Relaxed structures from a DFT study of atomic Cu adsorbed on Al-terminated θ-CuAl2(001) precovered with 19.2 H per nm²

They can include metastable forms and reference structures, such as a clean host or a free molecule. Learned potentials proposed many of the starting structures, and made any amorphous part.

A slab (Al64Cu25H28), relaxed in rev-vdW-DF2 with the first 48 atoms held:
117
Lattice="12.0884 0 0 0 12.0884 0 0 0 22.5" pbc="T T F"
Al 3.979 0.957 6
Al 10.023 0.957 6
Al 0.957 2.065 6
Al 7.001 2.065 6
Al 5.088 3.979 6
Al 11.132 3.979 6
Al 2.065 5.088 6
Al 8.11 5.088 6
Al 3.979 7.001 6
Al 10.023 7.001 6
Al 0.957 8.11 6
Al 7.001 8.11 6
Al 5.088 10.023 6
Al 11.132 10.023 6
Al 2.065 11.132 6
Al 8.11 11.132 6
Cu 0 0 7.218
Cu 6.044 0 7.218
Cu 3.022 3.022 7.218
Cu 9.066 3.022 7.218
Cu 0 6.044 7.218
Cu 6.044 6.044 7.218
Cu 3.022 9.066 7.218
Cu 9.066 9.066 7.218
Al 2.065 0.957 8.435
Al 8.11 0.957 8.435
Al 5.088 2.065 8.435
Al 11.132 2.065 8.435
Al 0.957 3.979 8.435
Al 7.001 3.979 8.435
Al 3.979 5.088 8.435
Al 10.023 5.088 8.435
Al 2.065 7.001 8.435
Al 8.11 7.001 8.435
Al 5.088 8.11 8.435
Al 11.132 8.11 8.435
Al 0.957 10.023 8.435
Al 7.001 10.023 8.435
Al 3.979 11.132 8.435
Al 10.023 11.132 8.435
Cu 0 0 9.653
Cu 6.044 0 9.653
Cu 3.022 3.022 9.653
Cu 9.066 3.022 9.653
Cu 0 6.044 9.653
Cu 6.044 6.044 9.653
Cu 3.022 9.066 9.653
Cu 9.066 9.066 9.653
Al 4.041 7.072 10.751
Al 6.985 8.119 10.849
Al 10.232 1.152 10.948
Al 7.034 2.035 10.909
Al 5.095 3.963 10.863
Al 1.825 4.851 10.947
Al 7.94 4.917 10.861
Al 0.969 8.093 10.923
Al 5.057 10.048 10.902
Al 11.121 10.043 10.916
Al 1.859 10.901 10.944
Al 7.907 10.931 10.935
Al 4.231 1.182 10.966
Al 1.209 1.821 10.97
Al 10.91 4.216 10.959
Al 10.261 7.259 10.956
H 3.006 0.034 11.225
H 0.022 3.03 11.179
H 9.068 0.002 11.287
H 9.111 6.054 11.289
H 2.963 5.994 11.398
Cu 6.05 6.028 12.069
Cu 3.051 3.028 12.234
Cu 9.067 3.017 12.193
Cu 0.001 6.067 12.231
Cu 3.024 9.055 12.173
Cu 9.066 9.08 12.21
Cu 0.006 12.068 12.201
Cu 6.052 12.082 12.206
Al 4.955 7.944 13.158
Al 7.267 4.122 13.384
Al 4.228 4.876 13.436
Al 7.897 7.28 13.414
Al 7.86 1.205 13.499
Al 10.882 1.791 13.541
H 0.004 3.036 13.536
Al 10.29 4.827 13.543
Al 1.818 7.287 13.507
Al 1.214 10.284 13.538
Al 7.293 10.319 13.542
Al 4.236 10.853 13.513
Al 10.3 10.876 13.504
H 3.045 0.011 13.555
H 9.097 0.022 13.59
Al 1.811 1.2 13.553
Al 4.824 1.769 13.565
Al 1.245 4.26 13.568
H 2.974 6.014 13.602
H 9.04 6.021 13.624
Al 10.872 7.858 13.574
H 0.031 9.039 13.634
H 5.924 3.098 13.673
H 6.092 9.055 13.78
Cu 6.133 6.005 14.582
H 7.267 4.776 14.946
H 7.483 1.648 14.989
H 7.164 7.247 15.013
H 1.587 7.65 15.046
H 4.561 10.507 15.036
H 10.652 10.5 15.014
H 1.63 10.651 15.032
H 4.467 1.448 15.085
H 10.519 1.471 15.056
H 1.429 1.575 15.051
H 10.588 4.445 15.061
H 1.574 4.564 15.096
H 4.757 5.213 15.081
H 10.457 7.51 15.075
H 7.65 10.652 15.063

A slab (Al64Cu25H28), relaxed in rev-vdW-DF2 with the first 48 atoms held:
117
Lattice="12.0884 0 0 0 12.0884 0 0 0 22.5" pbc="T T F"
Al 3.979 0.957 6
Al 10.023 0.957 6
Al 0.957 2.065 6
Al 7.001 2.065 6
Al 5.088 3.979 6
Al 11.132 3.979 6
Al 2.065 5.088 6
Al 8.11 5.088 6
Al 3.979 7.001 6
Al 10.023 7.001 6
Al 0.957 8.11 6
Al 7.001 8.11 6
Al 5.088 10.023 6
Al 11.132 10.023 6
Al 2.065 11.132 6
Al 8.11 11.132 6
Cu 0 0 7.218
Cu 6.044 0 7.218
Cu 3.022 3.022 7.218
Cu 9.066 3.022 7.218
Cu 0 6.044 7.218
Cu 6.044 6.044 7.218
Cu 3.022 9.066 7.218
Cu 9.066 9.066 7.218
Al 2.065 0.957 8.435
Al 8.11 0.957 8.435
Al 5.088 2.065 8.435
Al 11.132 2.065 8.435
Al 0.957 3.979 8.435
Al 7.001 3.979 8.435
Al 3.979 5.088 8.435
Al 10.023 5.088 8.435
Al 2.065 7.001 8.435
Al 8.11 7.001 8.435
Al 5.088 8.11 8.435
Al 11.132 8.11 8.435
Al 0.957 10.023 8.435
Al 7.001 10.023 8.435
Al 3.979 11.132 8.435
Al 10.023 11.132 8.435
Cu 0 0 9.653
Cu 6.044 0 9.653
Cu 3.022 3.022 9.653
Cu 9.066 3.022 9.653
Cu 0 6.044 9.653
Cu 6.044 6.044 9.653
Cu 3.022 9.066 9.653
Cu 9.066 9.066 9.653
Al 4.094 7.091 10.793
Al 10.015 0.987 10.905
Al 0.947 2.031 10.913
Al 7.038 2.028 10.897
Al 5.085 3.971 10.858
Al 11.105 3.965 10.908
Al 7.972 4.901 10.858
Al 7.183 7.955 10.885
Al 1.83 10.936 10.949
Al 8.068 11.137 10.918
Al 4.199 1.201 10.958
Al 1.793 4.801 10.957
Al 10.267 7.231 10.958
Al 1.173 7.87 10.977
Al 4.872 10.266 10.955
Al 10.875 10.282 10.961
H 12.072 9.067 11.193
H 3.061 12.056 11.23
H 2.932 6.016 11.311
H 9.068 6.1 11.293
H 6.013 9.078 11.303
Cu 6.048 6.003 12.084
Cu 6.065 0.02 12.213
Cu 12.065 0.027 12.192
Cu 3.021 3.018 12.219
Cu 9.082 3.003 12.168
Cu 12.077 6.019 12.236
Cu 3.015 9.06 12.207
Cu 9.055 9.101 12.225
Al 4.865 7.854 13.282
Al 7.261 4.111 13.37
Al 4.219 4.833 13.44
Al 1.801 1.213 13.495
Al 7.88 1.214 13.49
Al 10.89 1.818 13.497
Al 10.279 4.821 13.499
Al 7.864 7.304 13.462
Al 1.2 10.294 13.53
Al 7.281 10.332 13.527
Al 4.823 1.772 13.559
Al 1.231 4.24 13.583
H 3.061 6.094 13.58
H 9.034 6.055 13.602
Al 1.8 7.267 13.56
Al 10.85 7.853 13.562
H 0.026 9.028 13.568
H 6.081 9.023 13.642
Al 4.236 10.841 13.568
Al 10.291 10.906 13.564
H 3.031 12.076 13.554
H 5.893 3.12 13.673
H 12.076 3.058 13.662
H 9.01 12.034 13.693
Cu 6.119 5.977 14.611
H 7.272 4.759 14.941
H 10.477 1.446 14.994
H 1.457 1.558 15.015
H 7.488 1.708 14.965
H 10.491 4.454 15.039
H 7.114 7.252 15.045
H 10.698 10.491 15.048
H 1.58 10.648 15.035
H 4.462 1.455 15.08
H 1.66 4.609 15.076
H 4.755 5.144 15.086
H 10.475 7.514 15.074
H 1.53 7.622 15.09
H 4.601 10.485 15.077
H 7.568 10.569 15.08

A slab (Al64Cu25H28), relaxed in rev-vdW-DF2 with the first 48 atoms held:
117
Lattice="12.0884 0 0 0 12.0884 0 0 0 22.5" pbc="T T F"
Al 3.979 0.957 6
Al 10.023 0.957 6
Al 0.957 2.065 6
Al 7.001 2.065 6
Al 5.088 3.979 6
Al 11.132 3.979 6
Al 2.065 5.088 6
Al 8.11 5.088 6
Al 3.979 7.001 6
Al 10.023 7.001 6
Al 0.957 8.11 6
Al 7.001 8.11 6
Al 5.088 10.023 6
Al 11.132 10.023 6
Al 2.065 11.132 6
Al 8.11 11.132 6
Cu 0 0 7.218
Cu 6.044 0 7.218
Cu 3.022 3.022 7.218
Cu 9.066 3.022 7.218
Cu 0 6.044 7.218
Cu 6.044 6.044 7.218
Cu 3.022 9.066 7.218
Cu 9.066 9.066 7.218
Al 2.065 0.957 8.435
Al 8.11 0.957 8.435
Al 5.088 2.065 8.435
Al 11.132 2.065 8.435
Al 0.957 3.979 8.435
Al 7.001 3.979 8.435
Al 3.979 5.088 8.435
Al 10.023 5.088 8.435
Al 2.065 7.001 8.435
Al 8.11 7.001 8.435
Al 5.088 8.11 8.435
Al 11.132 8.11 8.435
Al 0.957 10.023 8.435
Al 7.001 10.023 8.435
Al 3.979 11.132 8.435
Al 10.023 11.132 8.435
Cu 0 0 9.653
Cu 6.044 0 9.653
Cu 3.022 3.022 9.653
Cu 9.066 3.022 9.653
Cu 0 6.044 9.653
Cu 6.044 6.044 9.653
Cu 3.022 9.066 9.653
Cu 9.066 9.066 9.653
Al 4.009 6.995 10.819
Al 8.079 11.138 10.819
Al 10.017 0.993 10.917
Al 4.211 1.165 10.941
Al 1.159 1.869 10.946
Al 7.034 2.037 10.884
Al 5.053 4.008 10.885
Al 10.931 4.175 10.945
Al 7.878 4.879 10.94
Al 2.072 5.051 10.917
Al 10.233 7.232 10.948
Al 1.196 7.868 10.949
Al 6.999 8.109 10.865
Al 5.088 10.025 10.867
Al 10.892 10.265 10.949
Al 1.856 10.9 10.948
H 3.009 0.006 11.235
H 9.081 6.036 11.232
H 0 9.067 11.184
H 0.001 3.022 11.291
Cu 6.076 0.016 12.157
Cu 12.072 0.004 12.204
Cu 3.043 3.034 12.19
Cu 9.046 3.01 12.189
Cu 0.017 6.04 12.203
Cu 6.012 6.029 12.157
Cu 3.033 9.037 12.17
Cu 9.055 9.095 12.169
H 6.044 9.067 13.256
Al 7.787 7.316 13.434
Al 4.675 7.693 13.413
Al 7.413 10.439 13.413
Al 4.301 10.816 13.437
Al 1.826 1.198 13.534
Al 7.869 1.25 13.497
Al 4.847 1.785 13.539
Al 10.868 1.811 13.482
Al 1.221 4.234 13.482
Al 7.242 4.259 13.539
Al 4.221 4.795 13.499
Al 10.264 4.845 13.533
Al 10.843 7.867 13.533
H 0 9.066 13.541
Al 1.245 10.265 13.533
H 6.044 3.022 13.598
H 12.087 3.024 13.605
H 9.044 6.091 13.573
Al 1.772 7.231 13.558
Al 10.316 10.9 13.558
H 3.045 12.041 13.579
H 8.85 11.867 13.749
H 3.239 6.267 13.751
Cu 6.052 9.057 14.946
H 4.487 1.404 15.043
H 10.425 1.372 14.956
H 7.464 1.541 15.015
H 1.471 1.584 15.037
H 4.622 4.505 15.018
H 10.617 4.463 15.037
H 7.605 4.637 15.043
H 1.663 4.676 14.955
H 10.496 7.52 15.047
H 7.364 7.735 14.984
H 4.73 10.391 14.982
H 1.593 10.61 15.047
H 1.455 7.662 15.059
H 4.829 7.847 15.107
H 7.264 10.282 15.106
H 10.632 10.473 15.061

A slab (Al64Cu24H28), relaxed in rev-vdW-DF2 with the first 48 atoms held:
116
Lattice="12.0884 0 0 0 12.0884 0 0 0 22.5" pbc="T T F"
Al 3.979 0.957 6
Al 10.023 0.957 6
Al 0.957 2.065 6
Al 7.001 2.065 6
Al 5.088 3.979 6
Al 11.132 3.979 6
Al 2.065 5.088 6
Al 8.11 5.088 6
Al 3.979 7.001 6
Al 10.023 7.001 6
Al 0.957 8.11 6
Al 7.001 8.11 6
Al 5.088 10.023 6
Al 11.132 10.023 6
Al 2.065 11.132 6
Al 8.11 11.132 6
Cu 0 0 7.218
Cu 6.044 0 7.218
Cu 3.022 3.022 7.218
Cu 9.066 3.022 7.218
Cu 0 6.044 7.218
Cu 6.044 6.044 7.218
Cu 3.022 9.066 7.218
Cu 9.066 9.066 7.218
Al 2.065 0.957 8.435
Al 8.11 0.957 8.435
Al 5.088 2.065 8.435
Al 11.132 2.065 8.435
Al 0.957 3.979 8.435
Al 7.001 3.979 8.435
Al 3.979 5.088 8.435
Al 10.023 5.088 8.435
Al 2.065 7.001 8.435
Al 8.11 7.001 8.435
Al 5.088 8.11 8.435
Al 11.132 8.11 8.435
Al 0.957 10.023 8.435
Al 7.001 10.023 8.435
Al 3.979 11.132 8.435
Al 10.023 11.132 8.435
Cu 0 0 9.653
Cu 6.044 0 9.653
Cu 3.022 3.022 9.653
Cu 9.066 3.022 9.653
Cu 0 6.044 9.653
Cu 6.044 6.044 9.653
Cu 3.022 9.066 9.653
Cu 9.066 9.066 9.653
Al 4.015 7.037 10.719
Al 7.026 2.042 10.916
Al 5.072 3.981 10.92
Al 7.879 4.866 10.945
Al 0.958 8.095 10.921
Al 7.021 8.086 10.888
Al 5.064 10.043 10.888
Al 11.108 10.049 10.916
Al 1.845 10.902 10.946
Al 7.915 10.937 10.94
Al 4.224 1.177 10.963
Al 10.237 1.17 10.952
Al 1.201 1.823 10.968
Al 10.891 4.222 10.967
Al 1.836 4.858 10.951
Al 10.243 7.246 10.963
H 0.009 3.03 11.149
H 2.994 0.033 11.195
H 9.099 6.016 11.195
H 9.076 0.009 11.253
H 2.971 5.99 11.452
Cu 3.044 3.028 12.212
Cu 9.049 3.017 12.198
Cu 6.045 6.029 12.156
Cu 0.006 6.065 12.212
Cu 3.007 9.066 12.156
Cu 9.058 9.069 12.193
Cu 6.046 12.078 12.193
Cu 12.084 12.07 12.198
Al 5.051 8.072 12.976
H 3.002 0.004 13.519
Al 7.845 1.21 13.503
Al 10.86 1.792 13.546
H 0.001 3.024 13.514
Al 7.259 4.223 13.544
Al 4.251 4.861 13.499
H 9.071 6.023 13.52
Al 7.871 7.244 13.513
Al 1.839 7.271 13.5
Al 1.202 10.28 13.545
Al 7.277 10.298 13.535
Al 4.223 10.891 13.514
Al 10.279 10.866 13.504
H 9.1 0.032 13.553
Al 1.802 1.218 13.554
Al 4.83 1.807 13.557
H 6.04 3.02 13.607
Al 1.232 4.252 13.56
Al 10.285 4.822 13.553
Al 10.873 7.851 13.557
H 0 9.06 13.611
H 3.03 6.052 13.668
H 6.041 9.068 13.908
H 7.484 1.573 15.014
H 4.667 4.556 15.012
H 7.633 4.635 15.035
H 7.536 7.552 15.039
H 1.537 7.686 15.013
H 10.642 10.507 15.016
H 4.527 10.561 15.042
H 1.613 10.655 15.036
H 7.663 10.682 15.034
H 4.448 1.412 15.052
H 10.527 1.459 15.064
H 1.428 1.58 15.056
H 10.647 4.447 15.056
H 1.553 4.575 15.083
H 10.479 7.469 15.052
